DFT results

We ran r2SCAN on the (110) surface plane of Ni₂Au₃Al₃ in P4mm, no. 99 (d_slab = 11.5 Å) and found that its D(E) averaged from about 0.2 eV below to about 0.2 eV above EF is 0.410 states/eV per atom.